Calculated properties

1. Hf2AlB6, (10-10) film, about 9 Å thick ({11-20} on the underlying hexagonal axes), with Nb for the outermost Hf: WC+SOC density of states within about 0.2 eV of the Fermi level 0.326 states/eV per atom
2. TiSTe (P2/m): r²SCAN+rVV10 density of states within about 0.2 eV of the Fermi level 0.281 states/eV per atom